Si(001) 2x1 (rest of the surface covered with Cl), reaction PCl3(g) → PCl2* + Cl* (dissociative adsorption) at the two atoms of one dimer (bare Si and bare Si), calculated in a cell of 2.36 square nanometers by r2SCAN+rVV10 (remark: not checked against measurements) → initial-state adsorption energy ΔE_ads (negative if energetically favourable) -0.92 eV, reaction energy ΔE (separated reactants → product) -2.83 eV
low-cristobalite SiO2(101) carrying 4.9 single silanol (≡Si–OH) sites per nm², etch step (*O)3SiCl + Cl2(g) → (*O)2SiCl2 + *OCl (Cl2 breaking the Si-O back bond), computational cell spanning 1.63 nm² in the surface plane by r2SCAN+rVV10 (remark: not checked against measurements) → binding energy of the reactant to the surface (negative if bound) -0.39 eV, product energy relative to the separated reactants 1.98 eV, reaction energy at the most favourable site found (product relative to separated reactants) 1.89 eV